Simulation summary

DFT (r2SCAN) predicts that a (210)-oriented La32PN31 surface in #221 has a surface formation energy of 0.81 J m⁻².
HSEsol gives Cs2CaTe2 in Ibam a formation enthalpy of -1.40 eV per atom.
r2SCAN+rVV10 gives Zr2NiAs2 in #194 a cell volume per atom of 17.4 A^3/atom.
DFT (r2SCAN) gives Sc4C3 in #220 a cell volume per atom of 13.3 A^3/atom.